First-principles data

Crystal; Symmetry; System; Method; PBE energy relative to the lower-energy structure reported in the trial [meV per atom]
tetragonal Te2I; P4/nmm; compare: structure; PBE against the same structure; 63
tiemannite (HgSe); -; compare: structure; PBE against the same structure; -25